Computed values

* YbGd2In3 [P-3m1]: PET-OMat-S (machine-learned potential) maximum zone-centre phonon frequency ω_max of the modelled cell 134.3 cm⁻¹
* V4CuNi3 [Fmm2]: SevenNet-l3i5 (machine-learned potential) maximum zone-centre phonon frequency ω_max of the modelled cell 307.9 cm⁻¹, E_mix (ref. VNi and VCu, both Pmma) 25.65 meV/atom
* GaBAl3N5 [Cm]: GGA-PBEsol maximum zone-centre phonon frequency ω_max of the modelled cell 930.4 cm⁻¹
* Zr2Nb2Ta4Si3Ge [I4mm]: MACE-MPA-0 (machine-learned potential) maximum zone-centre phonon frequency ω_max of the modelled cell 374.9 cm⁻¹, E_mix (ref. ZrNbTa2Ge2 and ZrNbTa2Si2, both P4mm) -9.745 meV/atom
* Ba4SnGeO8 [Pm]: SevenNet-0 (machine-learned potential) maximum zone-centre phonon frequency ω_max of the modelled cell 672.6 cm⁻¹, E_mix (ref. Ba2GeO4 and Ba2SnO4, both Ama2) 4.777 meV/atom
* Mg4Pt4Zn3In [P-43m]: GGA-PBEsol maximum zone-centre phonon frequency ω_max of the modelled cell 276.8 cm⁻¹
* Hf3ZrTi4As4 [Amm2]: PET-OMAD-S (machine-learned potential) maximum zone-centre phonon frequency ω_max of the modelled cell 336.2 cm⁻¹, E_mix (ref. ZrTiAs and HfTiAs, both I4/mmm) 0.119 meV/atom
* SrWO3 [Imma]: PET-OMat-S (machine-learned potential) maximum zone-centre phonon frequency ω_max of the modelled cell 675.1 cm⁻¹